Simulation summary

gas-phase reaction AlH2(Me-amd) → AlH + HMe-amd, HMe-amd: N,N'-dimethylacetamidine, Me-amd: N,N'-dimethylacetamidinate by ωB97M-V//PBE0-D3(BJ) (remark: this method missed its lab check on main-group barriers; the saddle lies below the separated products; a bond opens before this saddle, over an unknown barrier) -> transition-state enthalpy relative to reactants at 298 K, one step 269.5 kJ mol⁻¹
cleavage of the BrO–H bond in gas-phase HOBr by PBE0-D3(BJ)//ωB97X-D3(BJ) (remark: not checked against measurements) -> bond dissociation energy at 0 K 3.93 eV
the reaction Mo(CO)5* → Mo(CO)4* + CO* on Mo(111) by rev-vdW-DF2 (remark: this method missed its lab check) -> transition-state energy relative to the adsorbed reactant 0.13 eV
a Si vacancy near the interface of SiO2 on Si0.75Ge0.25(001) strained to Si, 0.6 Å into the Si0.75Ge0.25 from interface 2, at a site bonded to 2 O + 2 Si by HSE (remark: one site in one model; this method missed its lab check) -> one third of the trace of the 29Si hyperfine tensor A, atom with the most spin, charge state +1 -215.8 MHz